Computed values

With r2SCAN, we obtain for CoNi12Sb3 (P4/mmm) a n(Sb 5p) per atom summed over filled states of 3.6 and an occupied Sb 5p band centre relative to E$_{F}$ of -5.52 eV.
With r²SCAN+U, we obtain for Cr1 Gd1 O4 (I4$_{1}$22) a n(O 2p) per atom summed over filled states of 4.8 and an oxygen 2p band centre (filled states only, valence band top at zero) of -4.06 eV.
With r²SCAN+rVV10, we obtain for Cs1 K2 O2 Pt1 (Pnnm) a n(Cs 5p) per atom summed over filled states of 5.9, a cesium 5p band centre (filled states only, valence band top at zero) of -9.79 eV, a n(K 3p) per atom summed over filled states of 5.9, a potassium 3p band centre (filled states only, valence band top at zero) of -14.39 eV, a n(Pt 5d) per atom summed over filled states of 8.6 and a platinum 5d band centre (filled states only, valence band top at zero) of -2.70 eV.
Calculations on Mg9 Sr1 Y2 (R$\bar{3}$m) with r2SCAN yield a n(Y 4d) per atom summed over filled states of 2.4 and an occupied Y 4d band centre relative to E$_{F}$ of -1.03 eV.